Calculated properties

- TaWCrN$_3$ in #156: MACE-MPA-0 (machine-learned potential) elastic constant C44 90.36 GPa, Poisson's ratio (Hill average) 0.315, longitudinal speed of sound in a polycrystal 5.905 km/s, transverse speed of sound in a polycrystal 3.068 km/s, elastic Debye temperature 476.2 K